{"formula": "elementary step CCC* → C2* + C* on the Si termination of MnP-type RhSi(011) in the b < a < c cell setting", "xc": "rev-vdW-DF2", "remark": "not checked against measurements", "ΔE_r (each adsorbed species calculated separately) [eV]": 0.94}
{"formula": "elementary step WCl6* + * → WCl5* + Cl* on tetragonal WSi2(112) with Si termination", "xc": "rev-vdW-DF2", "remark": "the barrier may be too low, as DFT didn't follow the whole path", "stretched W-Cl bond length in the TS geometry (bond breaking) [Å]": 3.24, "magnitude of the imaginary frequency at the transition state in the rigid-slab approximation [cm⁻¹]": 20, "Bader charge on the adsorbate in the transition state (net) [e]": -1.31, "ZPE correction to the forward barrier [eV]": -0.01}